{"formula": "Co2AgCu", "sg": "P-6m2, no. 187", "xc": "r²SCAN", "density of states within about 0.2 eV of the Fermi level [states/eV per atom]": 0.494, "mean Fermi velocity [10⁵ m/s]": 5.477, "spin polarisation near the Fermi level [%]": -44.79, "largest spin moment on one atom [μB]": 1.958}
{"formula": "B2 AlRu", "sg": "Pm-3m", "xc": "GGA-PBE", "density of states within about 0.2 eV of the Fermi level [states/eV per atom]": 0.821, "mean Fermi velocity [10⁵ m/s]": 5.394}
{"formula": "molybdenum sesquisulfide", "sg": "P21/m, no. 11", "case": "-1.2% equibiaxial strain in (100)", "xc": "GFN1-xTB (tight binding)", "remark": "doubtful: it relaxed to a cell whose proportions differ from the given one's by over 8%", "density of states within about 0.2 eV of the Fermi level [states/eV per atom]": 0.252, "energy relative to the unstrained cell [meV/atom]": 2.117, "mean in-plane stress, positive in tension [GPa]": -1.438}
{"formula": "ZnAl", "sg": "Fd-3m, no. 227", "xc": "rev-vdW-DF2", "remark": "doubtful", "density of states within about 0.2 eV of the Fermi level [states/eV per atom]": 0.345}